DFT results

HgTe (F-43m) by r²SCAN+rVV10 → Raman shift of the strongest line 106 cm⁻¹
BiIn3S6 (P21/m) by r²SCAN+rVV10 and r²SCAN → Raman shift of the strongest line 263 cm⁻¹, percentage of the total Raman spectral area in the strongest line 29, Raman scattering efficiency of the most intense mode 5200 ×10⁻⁹ per cm per sr, Raman efficiency (total) 18000 ×10⁻⁹ per cm per sr, directionally averaged high-frequency permittivity 8.40
SrGeN2 (I-42d) by DFT-r2SCAN → Raman shift of the strongest line 489 cm⁻¹, percentage of the total Raman spectral area in the strongest line 58, Raman scattering efficiency of the most intense mode 300 ×10⁻⁹ per cm per sr, Raman efficiency (total) 510 ×10⁻⁹ per cm per sr, directionally averaged high-frequency permittivity 5.27
spinel CuAl5S8 by DFT-r2SCAN → Raman shift of the strongest line 456 cm⁻¹, percentage of the total Raman spectral area in the strongest line 48, Raman scattering efficiency of the most intense mode 340 ×10⁻⁹ per cm per sr, Raman efficiency (total) 710 ×10⁻⁹ per cm per sr, directionally averaged high-frequency permittivity 6.12
SrGeSe2 (Pmc2_1, orthorhombic) by r²SCAN+rVV10 and r²SCAN → Raman shift of the strongest line 102 cm⁻¹, percentage of the total Raman spectral area in the strongest line 78, Raman scattering efficiency of the most intense mode 64000 ×10⁻⁹ per cm per sr, Raman efficiency (total) 82000 ×10⁻⁹ per cm per sr, directionally averaged high-frequency permittivity 9.65
β1-K2ThF6 by DFT-r2SCAN → Raman shift of the strongest line 446 cm⁻¹, percentage of the total Raman spectral area in the strongest line 34, Raman scattering efficiency of the most intense mode 17 ×10⁻⁹ per cm per sr, Raman efficiency (total) 49 ×10⁻⁹ per cm per sr, directionally averaged high-frequency permittivity 2.26
C12H22CaO14 (C2, monoclinic) by r²SCAN+rVV10 and r²SCAN → Raman shift of the strongest line 3060 cm⁻¹, percentage of the total Raman spectral area in the strongest line 11, Raman scattering efficiency of the most intense mode 52 ×10⁻⁹ per cm per sr, Raman efficiency (total) 460 ×10⁻⁹ per cm per sr, directionally averaged high-frequency permittivity 2.51
ordered Sn0.5Ge0.5S (Pmn2_1, orthorhombic) by r²SCAN+rVV10 and r²SCAN → Raman shift of the strongest line 206 cm⁻¹, percentage of the total Raman spectral area in the strongest line 23, Raman scattering efficiency of the most intense mode 14000 ×10⁻⁹ per cm per sr, Raman efficiency (total) 61000 ×10⁻⁹ per cm per sr, directionally averaged high-frequency permittivity 11.97
La2O2Se (P-3m1, trigonal) by DFT-r2SCAN → Raman shift of the strongest line 332 cm⁻¹, percentage of the total Raman spectral area in the strongest line 46, Raman scattering efficiency of the most intense mode 280 ×10⁻⁹ per cm per sr, Raman efficiency (total) 600 ×10⁻⁹ per cm per sr, directionally averaged high-frequency permittivity 5.16
Lu3Y13O24 (C2) by DFT-r2SCAN → Raman shift of the strongest line 376 cm⁻¹, percentage of the total Raman spectral area in the strongest line 22, Raman scattering efficiency of the most intense mode 43 ×10⁻⁹ per cm per sr, Raman efficiency (total) 190 ×10⁻⁹ per cm per sr, directionally averaged high-frequency permittivity 3.77
o-Zr3N4 by DFT-r2SCAN → Raman shift of the strongest line 61 cm⁻¹, percentage of the total Raman spectral area in the strongest line 18, Raman scattering efficiency of the most intense mode 1500 ×10⁻⁹ per cm per sr, Raman efficiency (total) 8700 ×10⁻⁹ per cm per sr, directionally averaged high-frequency permittivity 9.64
Cu4ZrS4 (I-42m, tetragonal) by DFT-r2SCAN → Raman shift of the strongest line 417 cm⁻¹, percentage of the total Raman spectral area in the strongest line 37, Raman scattering efficiency of the most intense mode 4000 ×10⁻⁹ per cm per sr, Raman efficiency (total) 11000 ×10⁻⁹ per cm per sr, directionally averaged high-frequency permittivity 8.10